cubic Ba2 Mg1 O6 S1(110) slab [Fm3̄m, #225], 8.2 Å film by PBEsol => ionization energy 5.01 eV
monoclinic Co1 Ge4 Ni7 [Pm, #6] by HSE06 => DOS within ~0.4 eV of EF 0.263 states/eV per atom
triclinic As1 Ga2 Sb1 [P1, #1], Sn substituting for As (site 2 of 2), 1 in 8 by MACE-MPA-0 (machine-learned potential) => substitutional energy 0.89 eV
trigonal Mo1 Te8 Ti1 W2 [P3m1, #156], neutral Te-site vacancy (site 2 of 8), 36-atom cell by r2SCAN+rVV10 => average displacement of first-nearest-neighbor atoms away from the defect site 0.469 angstrom, maximum host-atom displacement 1.735 angstrom
Hf9In2Al [P4/mmm], neutral In vacancy, 24-atom cell, from the pure elements by r2SCAN+SOC (remark: doubtful: it includes the strain energy of another functional's geometry) => ΔEf 3.79 eV
rhombohedral Cu1 Li1 Nb2 Se6 [R3, #146] by r2SCAN => E_mix (ref. CuNbSe₃ and LiNbSe₃, both R3̄) 5.008 meV atom⁻¹
orthorhombic Cd1 Pb3 Te4 [Cmmm, #65] by r2SCAN-L => theoretical E_gap (HOMO-LUMO) 0.000 eV
orthorhombic As1 In3 S2 [Immm, #71] by r2SCAN+SOC => theoretical energy band gap 0.00 eV
cubic Ag1 Au3 Bi4 Sr4 [P4̄3m, #215] by SevenNet-l3i5 (machine-learned potential) => polycrystalline transverse sound velocity 0.719 km/s, ΘD (elastic) 77.74 K
rhombohedral sodium azide [R3̄m, #166], neutral O interstitial, 32-atom cell, N-rich by r2SCAN => ΔEf 0.13 eV
tetragonal Fe2 Ga1 Zn1 [P4/mmm, #123] by PBEsol+DMFT => largest long-lived d-shell local moment in the paramagnetic state 1.917 μ_B, largest instantaneous d-shell moment m_inst 2.353 μ_B
Bi2 F12 Zn1, neutral F-site vacancy (site 3 of 6) in a sheet, 30-atom cell by HSE06 (remark: doubtful: a missing or small moment may come from starting with too little spin, or none) => theoretical largest energy gap near the Fermi level 4.304 eV, theoretical E_gap (HOMO-LUMO) 0.000 eV, M_tot per cell 0.000 μ_B, largest local magnetic moment (spin contribution) 0.000 μ_B
tetragonal Ga1 Rh1 Sr1(101) slab [P4/nmm, #129], 11.2 Å film by MVS => E_vac − EF 3.81 eV
triclinic As3 N2 Ni4 Sb1 Sr4 [P1, #1] by r2SCAN => density 5.806 g/cm^3, mean NN distance 2.214 angstrom, lattice parameter a 6.239 angstrom, b 6.359 angstrom, unit-cell parameter c 8.033 angstrom, average distance between As and its 3 nearest neighbours 2.373 angstrom
YbRu2Si2, (100) film, about 8 Å thick by HSEsol => E_vac − EF 4.46 eV
trigonal As1 Lu1 Pd1 [P31m, #157], neutral H interstitial, 27-atom cell, from the pure elements by PET-MAD-S 1.6 (machine-learned potential) => ΔEf 0.62 eV
orthorhombic tin dioxide [Pnma, #62], neutral Sn-site vacancy (site 2 of 2), 48-atom cell by r2SCAN => average displacement of first-nearest-neighbor atoms away from the defect site 0.262 angstrom, maximum host-atom displacement 0.376 angstrom
I2 Se2 Zr1, Hf substituting for Zr in a sheet, 16.7% Hf by HSE12s => ionization energy 6.41 eV
CrIr [P4/mmm] by HISS => theoretical energy band gap 0.00 eV
rhombohedral Cd5 Te7 Zn2 [R3m, #160], neutral Te interstitial, 42-atom cell, from the pure elements by LDA (remark: doubtful: it includes the strain energy of another functional's geometry) => ΔEf 1.14 eV
monoclinic Au2 Cu1 Sn4(110) slab [C2/m, #12], 11.6 Å film by r2SCAN => mean NN distance 2.665 angstrom, height difference between the highest and lowest nuclei in the film 10.71 angstrom, shortest interatomic distance d_min 2.607 angstrom
BaPd6Ge4 [P-6m2], neutral Ge vacancy (9-fold site), 33-atom cell by HSE06 => DOS within ~0.4 eV of EF 0.328 states/eV per atom
trigonal Na2 S3 Se1 Ta2(112̄0) slab [P3m1, #156], 5.1 Å film by HISS (remark: doubtful: the run may have ended in a false, metastable or unconverged electronic or spin state) => ionization energy 3.67 eV
Cu1 Ni1, thin (001)-oriented layer, about 8 Å thick ({10-11} on the underlying hexagonal axes), with Ag for the outermost Cu by PBEsol => net spin moment 0.14 μB/atom
Ru1 Ta5 W4, thin (110)-oriented layer, about 9 Å thick by vdW-DF2 => DOS within ~0.2 eV of EF 0.770 states/eV per atom
tetragonal Fe1 Mn2 Ni1(100) slab [I4̄m2, #119], 5.2 Å film by PBEsol (remark: doubtful) => mean NN distance 2.396 angstrom, height difference between the highest and lowest nuclei in the film 3.555 angstrom, shortest interatomic distance d_min 2.367 angstrom
monoclinic As4 Ga7 Sb3 [Cm, #8], neutral Sb-site vacancy (site 3 of 3), 28-atom cell, from the pure elements by SCAN (remark: doubtful: it includes the strain energy of another functional's geometry) => ΔEf 2.92 eV
trigonal Be4 Cd1 Te8 Zn3 [P3m1, #156], neutral Be-site vacancy (site 2 of 4), 48-atom cell, from the pure elements by PBEsol (remark: doubtful) => ΔEf 1.85 eV
orthorhombic Mg2 Pt5 Sb1 [Pbam, #55], neutral He interstitial, 32-atom cell by r2SCAN => maximum host-atom displacement 0.554 angstrom
Sc2GeS [R-3m] by PET-OMat-S (machine-learned potential) => mean atomic volume 19.5 A^3/atom
tetragonal Al3 La2 Zn5 [P4̄m2, #115], neutral Al-site vacancy (5-fold site), 30-atom cell, from the pure elements by PBEsol => ΔEf 1.34 eV
orthorhombic Al5 Ga1 P3 Sb3 [Pmm2, #25] by r2SCAN => formation energy per atom -0.43 eV atom⁻¹